Q: What does optB86b-vdW on r2SCAN geometries give for an Y atom occupying a Rh lattice site in rhodium aluminide [No. 221] (remark: not checked against measurements; may not be converged with the cell's size)?
A: The defect formation energy of dissolved Y, chemical potentials fixed by bulk Y and bulk Rh is 3.73 eV.

Q: What does RPBE on r2SCAN geometries give for a Sb atom occupying a Ti lattice site in RuTi [No. 221] (remark: not checked against measurements)?
A: The defect formation energy of dissolved Sb, chemical potentials fixed by bulk Sb and bulk Ti is 1.17 eV.

Task: estimate the optB86b-vdW on r2SCAN geometries result for a Mn atom occupying a B lattice site in hafnium diboride [No. 191] (remark: not checked against measurements; may not be converged with the cell's size).
Answer: defect formation energy of dissolved Mn, chemical potentials fixed by bulk Mn and bulk B 4.98 eV

Q: What does r²SCAN give for interstitial Mn in tantalum metal [No. 136] (remark: not checked against measurements)?
A: The solution energy of Mn relative to bulk Mn is 2.02 eV.